Calculated properties

MgSc2S4 (magnesium scandium sulfide) (C2/m) by DFT (r2SCAN) => ρ 3.01 g cm⁻³, E_coh 5.08 eV/atom